1. a-InGaZnO4 model prepared by cooling at 3 K/ps, O atom (bonded to 2 In, 1 Ga and 1 Zn; 3.94 Å from the defect) at an O vacancy holding one H (charge +1; as H on metal; the missing O was bonded to 2 Ga and 1 Zn; nearest metals Ga at 1.8 Å, Ga at 2.0 Å, Zn at 2.7 Å, Zn at 2.9 Å and Zn at 3.2 Å): LAK on r2SCAN geometries (remark: such values missed their lab check; a learned potential made the glass; the sign means little, as η is near 1) ¹⁷O QCC (C_Q) -2.27 MHz